Computed values

Compound, Space group, Case, Functional, Remark, Result, expt.
Cu2ZnSnSeSTe2, "Cm, monoclinic", -, HSE06, doubtful: it includes the strain energy of another functional's geometry, ΔH_mix relative to Cu2ZnSnSe2Te2 (Fmm2) and Cu2ZnSnS2Te2 (Fmm2) -1.385 meV/atom, -
HgTl intermetallic, "Pm-3m, cubic", "(110) surface, 5.3 Å slab", optB86b-vdW, -, "near-Fermi-level density of states (DOS, window half-width ≈ 0.2 eV) 0.592 states/eV per atom", -
InMnF3, C2/m, "(100) surface, 10.8 Å film", HISS, not the ground state, VBM depth below vacuum 6.12 eV, -
copper iridium aluminum oxide (Cu7IrAl8O16), "P2/m, monoclinic", long dopant–dopant distance, BEEF-vdW, "doubtful: the moment doesn't fit the electron count, so bands are partly filled on this k-mesh", total spin moment per cell 3.109 μ_B; maximum site-projected spin moment 0.901 μ_B, -
BaIr2In5 intermetallic, "Immm, orthorhombic", -, BEEF-vdW, -, "near-Fermi-level density of states (DOS, window half-width ≈ 0.2 eV) 0.509 states/eV per atom", -
niobium vanadium oxide (NbV3O8), "Pm, monoclinic", "neutral vanadium vacancy (site 1 of 3), vs. pure elements, 24 atoms/cell", r2SCAN, doubtful: it includes the strain energy of another functional's geometry, E_f 4.69 eV, -
Zr3Co2Cu, P4/mmm, -, MACE-MPA-0 (machine-learned potential), -, bulk modulus 120 GPa, -
stibnite Sb2S3, Pnma, "Ca substituting for Sb (3-fold site), 1 in 16", HSE06+D3(BJ), -, calculated largest E_g near the Fermi energy 1.593 eV; calculated occupied-unoccupied gap 0.000 eV, "undoped Sb2S3 (Pnma): band gap 1.78 eV (298 K, direct)"
Ag2Ti2HfS6, P-31m, "neutral S-on-Ag antisite, 33-atom cell, from the pure elements", PBEsol, -, E_f 1.11 eV, -
Ba2Au3InGa4 intermetallic, "P-4m2, tetragonal", "neutral Ga-on-Au antisite (5-fold site), vs. pure elements, 30 atoms/cell", BEEF-vdW, doubtful: it includes the strain energy of another functional's geometry, E_f 0.23 eV, -
InGaAsSb, "Pmm2, orthorhombic", "neutral In-on-As antisite (site 3 of 3), vs. pure elements, 24 atoms/cell", HSE06, doubtful: it includes the strain energy of another functional's geometry, E_f 2.22 eV, -
Ti2Ni2GeSi(010) surface, "Pmc21, orthorhombic", 21.1 Å slab, r2SCAN, -, "near-Fermi-level density of states (DOS, window half-width ≈ 0.2 eV) 0.484 states/eV per atom", -